Computed values

| Crystal | Space group | Case | Theory | HSE06 refractive index at 532 nm (for photon energies below the direct gap) | Refractive-index anisotropy Δn at 532 nm from the HSE06 electronic structure (when below the direct energy gap) |
|---|---|---|---|---|---|
| BiAlO$_{3}$ (bismuth aluminum oxide) | Cm, No. 8 | wavelength: 532 | HSE06 with independent particles, at 532 nm | 2.29 | 0.186 |